Relaxed structures from a DFT study of the reaction SiHCl2* → SiHCl* + Cl* (decomposition of an adsorbed fragment; the group's Cl moves to a surface Ge atom that is bonded to its site, and its Si atom bonds to a surface Ge atom that is bonded to its site) at neighbouring atoms of two dimers in one row (Ge-SiHCl2 and Ge-H) on otherwise clean Ge(001)-2×1

They can include metastable forms and reference structures, such as a clean host or a free molecule. Learned potentials proposed many of the starting structures, and made any amorphous part.

A slab (Cl2Ge112H34Si), relaxed in r2SCAN+rVV10 with the first 64 atoms held:
149
Lattice="16.001 0 0 0 16.001 0 0 0 25" pbc="T T F"
H 2 0.829 6
H 6 0.829 6
H 10.001 0.829 6
H 14.001 0.829 6
H 2 3.171 6
H 6 3.171 6
H 10.001 3.171 6
H 14.001 3.171 6
H 2 4.829 6
H 6 4.829 6
H 10.001 4.829 6
H 14.001 4.829 6
H 2 7.171 6
H 6 7.171 6
H 10.001 7.171 6
H 14.001 7.171 6
H 2 8.83 6
H 6 8.83 6
H 10.001 8.83 6
H 14.001 8.83 6
H 2 11.172 6
H 6 11.172 6
H 10.001 11.172 6
H 14.001 11.172 6
H 2 12.83 6
H 6 12.83 6
H 10.001 12.83 6
H 14.001 12.83 6
H 2 15.172 6
H 6 15.172 6
H 10.001 15.172 6
H 14.001 15.172 6
Ge 2 2 7
Ge 6 2 7
Ge 10.001 2 7
Ge 14.001 2 7
Ge 2 6 7
Ge 6 6 7
Ge 10.001 6 7
Ge 14.001 6 7
Ge 2 10.001 7
Ge 6 10.001 7
Ge 10.001 10.001 7
Ge 14.001 10.001 7
Ge 2 14.001 7
Ge 6 14.001 7
Ge 10.001 14.001 7
Ge 14.001 14.001 7
Ge 0 2 8.414
Ge 4 2 8.414
Ge 8.001 2 8.414
Ge 12.001 2 8.414
Ge 0 6 8.414
Ge 4 6 8.414
Ge 8.001 6 8.414
Ge 12.001 6 8.414
Ge 0 10.001 8.414
Ge 4 10.001 8.414
Ge 8.001 10.001 8.414
Ge 12.001 10.001 8.414
Ge 0 14.001 8.414
Ge 4 14.001 8.414
Ge 8.001 14.001 8.414
Ge 12.001 14.001 8.414
Ge 4.024 0 9.829
Ge 7.969 0.004 9.832
Ge 12.037 0.001 9.819
Ge 15.945 -0.001 9.822
Ge 4.049 4 9.815
Ge 7.962 4.002 9.816
Ge 12.041 3.998 9.824
Ge 15.982 3.998 9.824
Ge 4.027 8 9.83
Ge 7.95 8.001 9.824
Ge 12.023 8.002 9.819
Ge 15.949 8.003 9.818
Ge 4.051 12.002 9.816
Ge 7.984 11.992 9.826
Ge 12.052 12 9.831
Ge 15.977 12.005 9.829
Ge 2.024 4.001 11.145
Ge 9.998 3.988 11.138
Ge 1.976 8.004 11.143
Ge 9.988 8.007 11.145
Ge 2.026 12.006 11.143
Ge 1.973 15.999 11.145
Ge 10.02 12 11.163
Ge 10.013 15.984 11.152
Ge 5.993 0.001 11.327
Ge 6.004 3.999 11.321
Ge 14.014 3.984 11.318
Ge 5.99 7.999 11.342
Ge 13.98 8.02 11.316
Ge 6.013 12.003 11.312
Ge 14.019 12.029 11.338
Ge 13.986 15.986 11.333
Ge 2 2.001 12.532
Ge 10 1.995 12.535
Ge 1.997 6.004 12.532
Ge 9.928 5.997 12.506
Ge 1.996 10.005 12.53
Ge 1.996 14.002 12.541
Ge 10.049 13.998 12.54
Ge 9.973 9.981 12.555
Ge 14.04 5.999 12.741
Ge 5.994 1.999 12.785
Ge 14.002 1.995 12.788
Ge 5.993 5.989 12.794
Ge 5.983 10.016 12.786
Ge 14.006 10.018 12.783
Ge 5.997 13.999 12.775
Ge 13.947 14.011 12.833
Ge 11.937 5.983 14.042
Ge 11.92 1.848 14.136
Ge 0.087 1.864 14.128
Ge 3.911 2.129 14.126
Ge 8.081 2.122 14.12
Ge 3.908 5.867 14.128
Ge 8.083 5.863 14.123
Ge 0.09 6.131 14.131
Ge 0.087 9.884 14.124
Ge 3.904 10.137 14.13
Ge 8.077 10.08 14.102
Ge 11.931 10.267 14.126
Ge 3.919 13.867 14.13
Ge 8.099 13.938 14.08
Ge 0.068 14.137 14.122
Ge 11.854 13.985 14.179
Ge 9.039 0.021 14.916
Ge 10.922 3.935 14.928
Ge 0.981 3.994 14.914
Ge 3.012 8.001 14.91
Ge 11.122 8.107 14.884
Ge 0.98 12.017 14.917
Ge 3.018 15.996 14.913
Ge 8.644 7.982 15.247
Ge 8.872 12.018 15.404
Ge 3.372 3.998 15.743
Ge 0.618 8.01 15.738
Ge 3.373 12.004 15.748
Ge 0.627 15.995 15.741
Ge 11.409 15.957 15.706
Ge 8.542 3.99 15.75
Ge 11.414 12.081 15.78
H 8.092 12.048 16.735
Si 8.501 8.157 17.608
H 7.17 8.524 18.14
Cl 9.821 9.626 18.191
Cl 9.062 6.402 18.515

A slab (Cl2Ge112H36Si), relaxed in r2SCAN+rVV10 with the first 64 atoms held:
151
Lattice="16.001 0 0 0 16.001 0 0 0 25" pbc="T T F"
H 2 0.829 6
H 6 0.829 6
H 10.001 0.829 6
H 14.001 0.829 6
H 2 3.171 6
H 6 3.171 6
H 10.001 3.171 6
H 14.001 3.171 6
H 2 4.829 6
H 6 4.829 6
H 10.001 4.829 6
H 14.001 4.829 6
H 2 7.171 6
H 6 7.171 6
H 10.001 7.171 6
H 14.001 7.171 6
H 2 8.83 6
H 6 8.83 6
H 10.001 8.83 6
H 14.001 8.83 6
H 2 11.172 6
H 6 11.172 6
H 10.001 11.172 6
H 14.001 11.172 6
H 2 12.83 6
H 6 12.83 6
H 10.001 12.83 6
H 14.001 12.83 6
H 2 15.172 6
H 6 15.172 6
H 10.001 15.172 6
H 14.001 15.172 6
Ge 2 2 7
Ge 6 2 7
Ge 10.001 2 7
Ge 14.001 2 7
Ge 2 6 7
Ge 6 6 7
Ge 10.001 6 7
Ge 14.001 6 7
Ge 2 10.001 7
Ge 6 10.001 7
Ge 10.001 10.001 7
Ge 14.001 10.001 7
Ge 2 14.001 7
Ge 6 14.001 7
Ge 10.001 14.001 7
Ge 14.001 14.001 7
Ge 0 2 8.414
Ge 4 2 8.414
Ge 8.001 2 8.414
Ge 12.001 2 8.414
Ge 0 6 8.414
Ge 4 6 8.414
Ge 8.001 6 8.414
Ge 12.001 6 8.414
Ge 0 10.001 8.414
Ge 4 10.001 8.414
Ge 8.001 10.001 8.414
Ge 12.001 10.001 8.414
Ge 0 14.001 8.414
Ge 4 14.001 8.414
Ge 8.001 14.001 8.414
Ge 12.001 14.001 8.414
Ge 4.019 0 9.829
Ge 7.943 0.002 9.827
Ge 12.012 0.005 9.825
Ge 15.942 0.001 9.822
Ge 4.056 3.998 9.819
Ge 7.986 3.996 9.819
Ge 12.063 3.997 9.822
Ge 15.982 4 9.827
Ge 4.013 8.001 9.825
Ge 7.956 8.001 9.822
Ge 12.025 8 9.817
Ge 15.943 8 9.823
Ge 4.059 12.002 9.823
Ge 7.98 12.003 9.819
Ge 12.049 12.001 9.823
Ge 15.984 12.001 9.826
Ge 1.971 0 11.147
Ge 2.028 4.001 11.143
Ge 10.028 3.997 11.136
Ge 1.97 8.001 11.148
Ge 9.992 8.008 11.139
Ge 2.029 12.004 11.146
Ge 10.016 12.004 11.142
Ge 9.973 0.006 11.157
Ge 13.973 0.007 11.323
Ge 6.026 3.988 11.317
Ge 14.025 4.005 11.337
Ge 5.982 8.006 11.317
Ge 13.977 7.994 11.329
Ge 6.025 12.008 11.328
Ge 14.018 11.996 11.324
Ge 5.979 15.994 11.339
Ge 1.999 2.002 12.533
Ge 2.003 5.998 12.535
Ge 10.056 5.993 12.492
Ge 2 10.003 12.535
Ge 10.004 10.004 12.506
Ge 2 14.003 12.54
Ge 9.964 14.006 12.52
Ge 9.998 2.014 12.552
Ge 5.997 2 12.797
Ge 14.001 2.001 12.795
Ge 5.977 5.996 12.756
Ge 13.99 6 12.806
Ge 5.989 10 12.782
Ge 14.005 9.998 12.788
Ge 6.016 13.999 12.809
Ge 14.014 14.003 12.773
Ge 8.105 6.01 14.007
Ge 0.089 1.871 14.131
Ge 3.909 2.129 14.13
Ge 11.919 2.152 14.145
Ge 3.914 5.867 14.129
Ge 11.882 5.892 14.118
Ge 0.087 6.129 14.129
Ge 0.089 9.865 14.134
Ge 8.111 10.017 14.054
Ge 11.882 10 14.066
Ge 3.91 10.129 14.129
Ge 3.918 13.866 14.132
Ge 11.905 13.978 14.07
Ge 0.087 14.127 14.136
Ge 8.122 14.092 14.127
Ge 8.079 1.864 14.153
Ge 10.957 0.052 14.934
Ge 0.99 4.001 14.919
Ge 3.022 7.997 14.921
Ge 0.987 11.995 14.921
Ge 3.015 15.995 14.916
Ge 9.03 3.965 14.967
Ge 8.79 7.996 15.272
Ge 11.287 7.964 15.298
Ge 8.719 12.027 15.319
Ge 11.211 11.992 15.333
Ge 0.624 0.001 15.746
Ge 3.385 4.001 15.749
Ge 3.38 11.997 15.748
Ge 8.58 15.975 15.74
Ge 11.432 4.028 15.762
Ge 0.626 7.993 15.751
H 11.748 8.007 16.767
H 8.216 11.976 16.773
H 11.772 12.012 16.764
Cl 5.774 7.854 17.269
Si 7.827 7.671 17.403
Cl 8.263 5.749 18.02
H 8.258 8.569 18.495

A slab (Cl2Ge112H34Si), relaxed in r2SCAN+rVV10 with the first 64 atoms held:
149
Lattice="16.001 0 0 0 16.001 0 0 0 25" pbc="T T F"
H 2 0.829 6
H 6 0.829 6
H 10.001 0.829 6
H 14.001 0.829 6
H 2 3.171 6
H 6 3.171 6
H 10.001 3.171 6
H 14.001 3.171 6
H 2 4.829 6
H 6 4.829 6
H 10.001 4.829 6
H 14.001 4.829 6
H 2 7.171 6
H 6 7.171 6
H 10.001 7.171 6
H 14.001 7.171 6
H 2 8.83 6
H 6 8.83 6
H 10.001 8.83 6
H 14.001 8.83 6
H 2 11.172 6
H 6 11.172 6
H 10.001 11.172 6
H 14.001 11.172 6
H 2 12.83 6
H 6 12.83 6
H 10.001 12.83 6
H 14.001 12.83 6
H 2 15.172 6
H 6 15.172 6
H 10.001 15.172 6
H 14.001 15.172 6
Ge 2 2 7
Ge 6 2 7
Ge 10.001 2 7
Ge 14.001 2 7
Ge 2 6 7
Ge 6 6 7
Ge 10.001 6 7
Ge 14.001 6 7
Ge 2 10.001 7
Ge 6 10.001 7
Ge 10.001 10.001 7
Ge 14.001 10.001 7
Ge 2 14.001 7
Ge 6 14.001 7
Ge 10.001 14.001 7
Ge 14.001 14.001 7
Ge 0 2 8.414
Ge 4 2 8.414
Ge 8.001 2 8.414
Ge 12.001 2 8.414
Ge 0 6 8.414
Ge 4 6 8.414
Ge 8.001 6 8.414
Ge 12.001 6 8.414
Ge 0 10.001 8.414
Ge 4 10.001 8.414
Ge 8.001 10.001 8.414
Ge 12.001 10.001 8.414
Ge 0 14.001 8.414
Ge 4 14.001 8.414
Ge 8.001 14.001 8.414
Ge 12.001 14.001 8.414
Ge 4.017 -0.002 9.83
Ge 7.942 0.001 9.831
Ge 12.007 0.005 9.83
Ge 15.935 -0.001 9.825
Ge 4.053 3.996 9.815
Ge 7.982 4.001 9.819
Ge 12.068 3.998 9.818
Ge 15.988 3.999 9.821
Ge 4.012 8.002 9.822
Ge 7.945 8.002 9.82
Ge 12.026 8.001 9.816
Ge 15.941 8.001 9.822
Ge 4.063 12.003 9.822
Ge 7.991 11.998 9.833
Ge 12.06 11.999 9.826
Ge 15.989 12.002 9.825
Ge 2.028 3.997 11.143
Ge 10.033 3.989 11.129
Ge 1.969 8.001 11.146
Ge 9.987 8.026 11.131
Ge 2.033 12.004 11.144
Ge 1.966 15.997 11.144
Ge 10.04 12.019 11.163
Ge 9.969 15.999 11.165
Ge 6.017 3.981 11.313
Ge 14.033 3.99 11.324
Ge 5.975 8.011 11.319
Ge 13.974 8.006 11.328
Ge 6.024 12.014 11.329
Ge 14.03 12.01 11.326
Ge 5.975 15.987 11.339
Ge 13.966 15.996 11.33
Ge 1.996 1.998 12.532
Ge 10 2.019 12.549
Ge 1.999 5.997 12.53
Ge 10.016 6.01 12.477
Ge 1.996 10.003 12.533
Ge 9.974 9.997 12.537
Ge 1.996 14 12.541
Ge 9.968 14.014 12.559
Ge 5.951 5.991 12.742
Ge 5.991 1.994 12.792
Ge 13.995 1.995 12.793
Ge 14.016 5.994 12.773
Ge 5.979 10.009 12.782
Ge 13.999 10.01 12.787
Ge 6.023 13.997 12.82
Ge 13.975 14.002 12.799
Ge 8.067 5.984 13.997
Ge 8.069 1.834 14.143
Ge 0.083 1.866 14.128
Ge 3.905 2.125 14.129
Ge 11.911 2.114 14.138
Ge 11.918 5.829 14.087
Ge 3.902 5.869 14.13
Ge 0.09 6.125 14.127
Ge 0.084 9.875 14.125
Ge 3.904 10.136 14.131
Ge 8.077 10.079 14.081
Ge 11.909 10.202 14.121
Ge 3.917 13.865 14.131
Ge 11.889 13.852 14.143
Ge 0.072 14.129 14.126
Ge 8.118 14.051 14.149
Ge 0.987 3.994 14.914
Ge 3.015 8.004 14.914
Ge 11.214 8.011 14.89
Ge 0.98 12.005 14.917
Ge 3.01 15.992 14.914
Ge 10.988 15.982 14.904
Ge 8.997 3.939 14.957
Ge 8.732 8.003 15.216
Ge 8.806 12.029 15.38
Ge 3.38 3.998 15.747
Ge 0.618 8.001 15.741
Ge 3.371 12.002 15.75
Ge 0.618 15.996 15.74
Ge 8.612 15.959 15.723
Ge 11.407 3.997 15.755
Ge 11.353 12.011 15.792
H 8.086 11.978 16.747
Cl 5.873 7.849 17.339
Si 7.925 7.657 17.411
Cl 8.376 5.732 18.003
H 8.408 8.551 18.483

A slab (Cl2Ge112H34Si), relaxed in r2SCAN+rVV10 with the first 64 atoms held:
149
Lattice="16.001 0 0 0 16.001 0 0 0 25" pbc="T T F"
H 2 0.829 6
H 6 0.829 6
H 10.001 0.829 6
H 14.001 0.829 6
H 2 3.171 6
H 6 3.171 6
H 10.001 3.171 6
H 14.001 3.171 6
H 2 4.829 6
H 6 4.829 6
H 10.001 4.829 6
H 14.001 4.829 6
H 2 7.171 6
H 6 7.171 6
H 10.001 7.171 6
H 14.001 7.171 6
H 2 8.83 6
H 6 8.83 6
H 10.001 8.83 6
H 14.001 8.83 6
H 2 11.172 6
H 6 11.172 6
H 10.001 11.172 6
H 14.001 11.172 6
H 2 12.83 6
H 6 12.83 6
H 10.001 12.83 6
H 14.001 12.83 6
H 2 15.172 6
H 6 15.172 6
H 10.001 15.172 6
H 14.001 15.172 6
Ge 2 2 7
Ge 6 2 7
Ge 10.001 2 7
Ge 14.001 2 7
Ge 2 6 7
Ge 6 6 7
Ge 10.001 6 7
Ge 14.001 6 7
Ge 2 10.001 7
Ge 6 10.001 7
Ge 10.001 10.001 7
Ge 14.001 10.001 7
Ge 2 14.001 7
Ge 6 14.001 7
Ge 10.001 14.001 7
Ge 14.001 14.001 7
Ge 0 2 8.414
Ge 4 2 8.414
Ge 8.001 2 8.414
Ge 12.001 2 8.414
Ge 0 6 8.414
Ge 4 6 8.414
Ge 8.001 6 8.414
Ge 12.001 6 8.414
Ge 0 10.001 8.414
Ge 4 10.001 8.414
Ge 8.001 10.001 8.414
Ge 12.001 10.001 8.414
Ge 0 14.001 8.414
Ge 4 14.001 8.414
Ge 8.001 14.001 8.414
Ge 12.001 14.001 8.414
Ge 7.943 0.001 9.832
Ge 12.007 0.005 9.83
Ge 15.935 -0.001 9.825
Ge 4.052 3.996 9.815
Ge 7.981 4.002 9.819
Ge 12.067 3.998 9.818
Ge 15.987 3.999 9.821
Ge 4.011 8.002 9.822
Ge 7.945 8.002 9.82
Ge 12.027 8.002 9.816
Ge 15.942 8.002 9.822
Ge 4.063 12.002 9.821
Ge 7.992 11.998 9.833
Ge 12.061 11.999 9.826
Ge 15.99 12.002 9.824
Ge 4.016 15.999 9.83
Ge 2.027 3.998 11.143
Ge 10.032 3.991 11.128
Ge 1.969 8.001 11.147
Ge 9.988 8.024 11.128
Ge 2.034 12.004 11.145
Ge 1.965 15.998 11.146
Ge 9.97 0.005 11.166
Ge 10.041 12.022 11.163
Ge 6.016 3.981 11.312
Ge 14.033 3.99 11.324
Ge 5.974 8.01 11.319
Ge 13.975 8.005 11.329
Ge 6.024 12.013 11.328
Ge 14.031 12.01 11.324
Ge 5.975 15.988 11.34
Ge 13.965 15.998 11.332
Ge 1.994 1.999 12.533
Ge 1.999 5.997 12.532
Ge 10.015 6.01 12.476
Ge 1.997 10.003 12.533
Ge 9.975 9.996 12.534
Ge 1.997 14.001 12.542
Ge 9.997 2.024 12.551
Ge 9.967 14.018 12.559
Ge 5.95 5.99 12.743
Ge 5.989 1.994 12.793
Ge 13.992 1.996 12.795
Ge 14.015 5.993 12.773
Ge 5.977 10.008 12.782
Ge 14.001 10.011 12.786
Ge 6.021 13.995 12.819
Ge 13.977 14 12.798
Ge 8.067 5.981 13.995
Ge 8.067 1.835 14.145
Ge 0.081 1.866 14.128
Ge 3.903 2.124 14.129
Ge 11.906 2.115 14.139
Ge 11.917 5.826 14.087
Ge 3.902 5.867 14.133
Ge 0.089 6.124 14.128
Ge 0.085 9.874 14.127
Ge 3.903 10.134 14.132
Ge 8.078 10.074 14.078
Ge 11.908 10.2 14.118
Ge 3.917 13.864 14.133
Ge 11.89 13.851 14.143
Ge 0.072 14.128 14.128
Ge 8.117 14.054 14.149
Ge 0.985 3.993 14.917
Ge 3.016 8.002 14.917
Ge 11.212 8.009 14.888
Ge 0.981 12.004 14.918
Ge 3.01 15.991 14.916
Ge 10.985 15.98 14.904
Ge 8.99 3.939 14.967
Ge 8.73 7.998 15.215
Ge 8.802 12.028 15.375
Ge 3.379 3.995 15.749
Ge 0.619 7.999 15.742
Ge 0.618 15.996 15.741
Ge 8.61 15.96 15.725
Ge 11.402 3.997 15.76
Ge 3.372 12 15.752
Ge 11.35 12.009 15.788
H 8.078 11.977 16.74
Si 7.912 7.676 17.411
Cl 5.88 8.019 17.351
Cl 8.227 5.715 17.972
H 8.466 8.517 18.491

A slab (Cl2Ge112H36Si), relaxed in r2SCAN+rVV10 with the first 64 atoms held:
151
Lattice="16.001 0 0 0 16.001 0 0 0 25" pbc="T T F"
H 2 0.829 6
H 6 0.829 6
H 10.001 0.829 6
H 14.001 0.829 6
H 2 3.171 6
H 6 3.171 6
H 10.001 3.171 6
H 14.001 3.171 6
H 2 4.829 6
H 6 4.829 6
H 10.001 4.829 6
H 14.001 4.829 6
H 2 7.171 6
H 6 7.171 6
H 10.001 7.171 6
H 14.001 7.171 6
H 2 8.83 6
H 6 8.83 6
H 10.001 8.83 6
H 14.001 8.83 6
H 2 11.172 6
H 6 11.172 6
H 10.001 11.172 6
H 14.001 11.172 6
H 2 12.83 6
H 6 12.83 6
H 10.001 12.83 6
H 14.001 12.83 6
H 2 15.172 6
H 6 15.172 6
H 10.001 15.172 6
H 14.001 15.172 6
Ge 2 2 7
Ge 6 2 7
Ge 10.001 2 7
Ge 14.001 2 7
Ge 2 6 7
Ge 6 6 7
Ge 10.001 6 7
Ge 14.001 6 7
Ge 2 10.001 7
Ge 6 10.001 7
Ge 10.001 10.001 7
Ge 14.001 10.001 7
Ge 2 14.001 7
Ge 6 14.001 7
Ge 10.001 14.001 7
Ge 14.001 14.001 7
Ge 0 2 8.414
Ge 4 2 8.414
Ge 8.001 2 8.414
Ge 12.001 2 8.414
Ge 0 6 8.414
Ge 4 6 8.414
Ge 8.001 6 8.414
Ge 12.001 6 8.414
Ge 0 10.001 8.414
Ge 4 10.001 8.414
Ge 8.001 10.001 8.414
Ge 12.001 10.001 8.414
Ge 0 14.001 8.414
Ge 4 14.001 8.414
Ge 8.001 14.001 8.414
Ge 12.001 14.001 8.414
Ge 4.02 0 9.828
Ge 7.941 0.001 9.825
Ge 12.016 0.004 9.824
Ge 15.943 0 9.821
Ge 4.05 3.995 9.813
Ge 7.999 4 9.825
Ge 12.051 4.003 9.836
Ge 15.987 3.998 9.823
Ge 4.012 8 9.826
Ge 7.948 8 9.821
Ge 12.03 7.999 9.821
Ge 15.944 7.999 9.824
Ge 4.048 12.007 9.813
Ge 7.991 12.002 9.822
Ge 12.041 11.996 9.833
Ge 15.99 12.003 9.822
Ge 1.971 0.001 11.144
Ge 9.973 0.002 11.147
Ge 2.029 4.004 11.147
Ge 9.988 8.002 11.132
Ge 2.028 12.002 11.15
Ge 10.024 4.034 11.186
Ge 1.969 8.001 11.152
Ge 10.015 11.975 11.18
Ge 13.976 0.003 11.324
Ge 6.021 3.974 11.291
Ge 14.033 3.996 11.326
Ge 5.979 8.004 11.319
Ge 13.982 7.992 11.335
Ge 6.016 12.032 11.293
Ge 14.027 12.002 11.313
Ge 5.979 15.996 11.338
Ge 2 2.001 12.53
Ge 10.002 2.007 12.546
Ge 2 6.001 12.545
Ge 9.995 9.95 12.55
Ge 1.998 10.003 12.544
Ge 2 14.004 12.537
Ge 9.964 14.005 12.52
Ge 10.034 6.052 12.569
Ge 5.975 5.963 12.727
Ge 5.975 10.042 12.728
Ge 5.998 2.001 12.791
Ge 14.01 1.996 12.793
Ge 14.015 5.982 12.795
Ge 14.034 10.013 12.774
Ge 6.015 14.001 12.802
Ge 14.017 14 12.775
Ge 8.049 6.003 14.049
Ge 8.055 10.028 14.033
Ge 0.094 1.87 14.133
Ge 8.081 1.856 14.146
Ge 3.91 2.127 14.126
Ge 11.923 2.138 14.135
Ge 3.934 5.858 14.114
Ge 11.926 5.875 14.125
Ge 0.093 6.134 14.149
Ge 11.922 10.019 14.055
Ge 3.932 10.142 14.112
Ge 3.919 13.867 14.126
Ge 11.904 13.974 14.072
Ge 0.091 14.126 14.137
Ge 8.12 14.094 14.123
Ge 0.095 9.86 14.154
Ge 10.958 0.046 14.938
Ge 0.992 4.001 14.921
Ge 3.063 7.999 14.873
Ge 0.99 11.995 14.923
Ge 3.017 15.995 14.914
Ge 9.039 3.947 14.965
Ge 8.705 12.023 15.309
Ge 11.204 11.989 15.334
Ge 8.01 8.022 15.426
Ge 11.794 7.972 15.391
Ge 0.626 0 15.748
Ge 3.389 3.999 15.741
Ge 3.388 11.998 15.742
Ge 8.576 15.972 15.746
Ge 11.438 4.008 15.76
Ge 0.688 7.994 15.761
H 6.697 7.998 16.229
Cl 13.519 8.014 16.77
Si 9.904 8.07 16.843
H 8.207 11.97 16.764
H 11.761 12.004 16.766
H 9.945 9.304 17.671
Cl 9.881 6.459 18.141

A slab (Cl2Ge112H34Si), relaxed in r2SCAN+rVV10 with the first 64 atoms held:
149
Lattice="16.001 0 0 0 16.001 0 0 0 25" pbc="T T F"
H 2 0.829 6
H 6 0.829 6
H 10.001 0.829 6
H 14.001 0.829 6
H 2 3.171 6
H 6 3.171 6
H 10.001 3.171 6
H 14.001 3.171 6
H 2 4.829 6
H 6 4.829 6
H 10.001 4.829 6
H 14.001 4.829 6
H 2 7.171 6
H 6 7.171 6
H 10.001 7.171 6
H 14.001 7.171 6
H 2 8.83 6
H 6 8.83 6
H 10.001 8.83 6
H 14.001 8.83 6
H 2 11.172 6
H 6 11.172 6
H 10.001 11.172 6
H 14.001 11.172 6
H 2 12.83 6
H 6 12.83 6
H 10.001 12.83 6
H 14.001 12.83 6
H 2 15.172 6
H 6 15.172 6
H 10.001 15.172 6
H 14.001 15.172 6
Ge 2 2 7
Ge 6 2 7
Ge 10.001 2 7
Ge 14.001 2 7
Ge 2 6 7
Ge 6 6 7
Ge 10.001 6 7
Ge 14.001 6 7
Ge 2 10.001 7
Ge 6 10.001 7
Ge 10.001 10.001 7
Ge 14.001 10.001 7
Ge 2 14.001 7
Ge 6 14.001 7
Ge 10.001 14.001 7
Ge 14.001 14.001 7
Ge 0 2 8.414
Ge 4 2 8.414
Ge 8.001 2 8.414
Ge 12.001 2 8.414
Ge 0 6 8.414
Ge 4 6 8.414
Ge 8.001 6 8.414
Ge 12.001 6 8.414
Ge 0 10.001 8.414
Ge 4 10.001 8.414
Ge 8.001 10.001 8.414
Ge 12.001 10.001 8.414
Ge 0 14.001 8.414
Ge 4 14.001 8.414
Ge 8.001 14.001 8.414
Ge 12.001 14.001 8.414
Ge 4.022 0.002 9.822
Ge 12.023 0 9.821
Ge 15.952 0.002 9.816
Ge 4.054 3.997 9.815
Ge 7.996 3.998 9.827
Ge 12.049 4.005 9.84
Ge 15.988 3.999 9.825
Ge 4.018 7.999 9.826
Ge 7.944 8.004 9.834
Ge 12.022 8 9.832
Ge 15.949 7.998 9.82
Ge 4.047 12.005 9.812
Ge 7.971 12.002 9.812
Ge 12.036 11.994 9.832
Ge 15.993 12.003 9.818
Ge 7.946 15.998 9.828
Ge 1.977 0.003 11.141
Ge 2.031 4.007 11.148
Ge 1.972 7.997 11.148
Ge 9.988 0 11.15
Ge 10.02 4.034 11.19
Ge 9.984 7.98 11.166
Ge 2.027 11.997 11.15
Ge 9.994 11.957 11.159
Ge 5.975 0.007 11.331
Ge 13.986 0.018 11.313
Ge 6.023 3.991 11.299
Ge 14.033 4.004 11.329
Ge 5.972 8 11.332
Ge 13.988 7.979 11.327
Ge 6.01 12.021 11.298
Ge 14.027 11.998 11.305
Ge 2.002 2.001 12.529
Ge 9.992 2 12.548
Ge 2.006 6.002 12.548
Ge 2.005 9.996 12.542
Ge 2 14.005 12.528
Ge 9.923 13.973 12.512
Ge 10.006 6.028 12.618
Ge 9.925 9.97 12.579
Ge 5.997 10.037 12.742
Ge 14.052 14.005 12.746
Ge 5.998 2.012 12.786
Ge 14.014 2.002 12.792
Ge 6.014 5.966 12.755
Ge 14.015 5.985 12.808
Ge 14.071 10.006 12.755
Ge 5.989 14.011 12.778
Ge 11.959 9.936 14.018
Ge 0.099 1.878 14.131
Ge 8.08 1.913 14.139
Ge 3.914 2.139 14.126
Ge 11.928 2.174 14.136
Ge 3.947 5.867 14.104
Ge 11.922 5.878 14.136
Ge 8.013 9.901 14.141
Ge 3.939 10.137 14.101
Ge 3.91 13.876 14.12
Ge 11.945 14.046 14.051
Ge 0.103 14.132 14.137
Ge 8.07 14.128 14.116
Ge 0.097 6.142 14.151
Ge 8.03 6.138 14.165
Ge 0.111 9.851 14.159
Ge 3.019 0.007 14.912
Ge 10.916 0.098 14.909
Ge 1.001 4.011 14.916
Ge 9 4.038 14.949
Ge 3.076 8 14.885
Ge 0.997 11.993 14.914
Ge 11.061 11.985 14.957
Ge 8.569 12.015 15.266
Ge 11.703 7.947 15.428
Ge 0.627 0.008 15.749
Ge 8.548 0.005 15.736
Ge 3.394 4.015 15.735
Ge 7.599 8.031 15.721
Ge 3.391 11.996 15.729
Ge 11.401 4.023 15.77
Ge 0.691 7.991 15.779
Cl 13.48 8.049 16.747
Si 9.743 8.117 16.792
H 8.335 12.031 16.788
H 9.94 9.365 17.587
Cl 9.902 6.544 18.15
